Calculated properties

DFT-r2SCAN predicts that γ-Nb4N3 (evaluated at temperature T = 300 K) has a third-order anharmonic force in classically sampled thermal configurations as a percent of the harmonic force of 14, a percent 4-phonon contribution to τ⁻¹ of heat-carrying phonons of 40 and an off-diagonal contribution to lattice thermal conductivity in percent of 1.